According to DFT-r2SCAN, a-HfO₂ with a crystalline CuNi metal gate, with 7 interfacial O atoms per nm² (remark: a learned potential made the glass; this method failed its lab check) has an effective work function of 6.230 eV.